Y₅AgSi₂ in I4/mcm
functional: r²SCAN
volume per atom: 25 Å³/atom

Pt₈Si in I4/mmm
functional: r²SCAN
absorptive part of the interband relative permittivity at 3 eV: 15
absorptive part of the interband relative permittivity at 5 eV: 6.1

Ba₅Bi₅O₁₃ in C2
functional: r2SCAN shifted to the HSE06 gap
refractive index (589 nm, 39° from c): 2.35
refractive index n_b at 589 nm: 2.53
n (λ = 589 nm, E at 27° to a): 2.64

BaCu₄VO(PO₄)₄ in P42₁2
functional: r2SCAN+U
dE_g/dP: 32.0 meV/GPa
computed volume deformation potential of the band gap a_V: -2.42 eV
computed slope of the minimum direct gap vs. ln(V/V_0): -2.51 eV
log-log slope of magnetic moment versus volume: 0.00
bulk modulus: 75.6 GPa

C₂₀H₃₄N₂NiO₄P₂S₄ in P1̄
functional: r2SCAN+rVV10
electron effective mass in a direction tilted 3 degrees from the a axis: 12 m_0

Ce₃UO₈ in R3̄m
functional: r2SCAN+U
magnetic moment on the uranium atom: 0.88 μB

Ti₃Nb₂Ge₄ in Pnma
functional: r²SCAN
Ti 3d partial density of states at the Fermi level per eV per Ti atom: 0.46
Nb 4d partial density of states at the Fermi level per eV per Nb atom: 0.41
Ge 4s partial density of states at the Fermi level per eV per Ge atom: 0.005
Ge 4p partial density of states at the Fermi level per eV per Ge atom: 0.057

Ca₆Al₂Sb in Immm, 121Sb Mössbauer spectrum
functional: r²SCAN
average isomer shift relative to InSb: 0.66 mm/s

CaNiAlSi₂ in I4̄m2
functional: r²SCAN
formation energy: -0.5 eV/atom

AgMgRhF₆ in P3̄1c
functional: r²SCAN
electron density-of-states effective mass: 16 m_0
effective DOS N_c (T = 300 K): 1.6e+21 per cm³
energy offset of the second conduction band from the first: 0.00 eV
hole effective mass m_p*: 5.2 m_0
m_h* (DOS): 11 m_0
effective valence band density of states (300 K): 8.7e+20 per cm³

Au5GeBi in P4/mmm
functional: r²SCAN
size of the Bi NMR quadrupolar coupling C_Q: 120 MHz
max. NQR freq. (Bi): 20.1 MHz

LaRuZn₃ in P2₁/m
functional: r²SCAN
color coordinate L*: 78
a* value: 1
b*: 0.00
C*_ab: 1